Simulation summary

Task: estimate the r2SCAN+rVV10 on rev-vdW-DF2 geometries result for an ordered monolayer of the carboxylic acid C7H6O2 (R-COOH → RCOO* + H*, R = phenyl, H* on a surface anion) on pristine (10-10) face of AlN (3.24 molecules per nm², 1 per cell) (remark: not checked against measurements).
Answer: per-molecule reaction energy ΔEr (from the uncoated surface and gaseous reactant, ΔEr < 0 favorable) -5.15 eV

Task: estimate the r2SCAN+rVV10//rev-vdW-DF2 result for the reaction CH3OH* → CH3* + OH* on Ir(211) precovered with 1.6 hfac per nm² (1.82 nm² cell, hfac: hexafluoroacetylacetonate) (remark: the same calculation in rev-vdW-DF2 missed its lab check on clean surfaces' barriers).
Answer: reaction barrier measured from the adsorbed reactant 1.74 eV and reverse barrier height, Eb,rev, from products at infinite separation on the surface 2.46 eV

Q: What does PBE0-D3(BJ) on r2SCAN+rVV10 geometries give for the reaction Si-N + H2S → Si-SH + H-N of one molecule with one Si-N bond in Si2N2O (amorphous) (at one 1.72 Å bond picked for a low transition state, with the attacked Si bonded to 1 O and 3 N, and the leaving N to 3 Si at angles of 87° and 122° to the bond) (remark: a learned potential made the glass)?
A: The calculated Eg(Γ) before the molecule arrives is 4.96 eV and the calculated HOMO–LUMO gap of the reactant-complex cell at Γ is 4.93 eV.

Task: estimate the rev-vdW-DF2 with HSE06 band edges result for a K_i center in 2H-molybdenum diselenide (with the pure elements as reservoirs) (remark: a lower state may be missing; not converged with the cell's size; not checked against measurements).
Answer: defect formation energy at mid-gap 1.02 eV and most stable charge state with the Fermi level at midgap 1 e